At the HSE12s level, Mg₂SnGe₂O₈ [C2/m, No. 12] (remark: doubtful: it includes the strain energy of another functional's geometry) shows a mixing enthalpy with respect to C2/m Mg₂Ge₃O₈ and C2/m Mg₂Sn₃O₈ of 24.69 meV atom⁻¹. According to HISS, the (11-20) surface of BaOsF6 [R-3] (3.7 Å film) has a calculated VBM–CBM gap of 3.6 eV. At the DFT (PBEsol) level, V_Sc× (next to 2 Sc, 2 Si and 10 Zn) in Sc₂Zn₃Si [Fmmm, No. 69] (36-atom host supercell) shows an average DOS within approximately ±0.4 eV of the Fermi level of 0.531 states/eV per atom. At the r2SCAN meta-GGA level, chalcopyrite ZnGeSb₂ shows a ΔE_f of -0.1 eV per atom. At the rVV10 level, Cl substituting for S (site 2 of 6) in NbSn4S6Se4 [P3m1] (1 in 24) shows an average DOS within approximately ±0.4 eV of the Fermi level of 0.302 states/eV per atom. At the HSE06+D3 level, an ultrathin sheet of In₅GaSe₃S₃ [Cm, No. 8] (2L) (remark: doubtful) shows an electron affinity (EA) of 4.2 eV. According to DFT (PBEsol), RaCoO₆At [P312, No. 149] (remark: without LO-TO splitting) has a top zone-centre optical mode of 631 1/cm. According to HSE06 hybrid DFT, a neutral As-on-Sb antisite (site 3 of 3) in Ga6AlAs4Sb3 [P1] (28-atom cell, from the pure elements) (remark: doubtful: it includes the strain energy of another functional's geometry) has a formation energy E_f of -0.4 eV.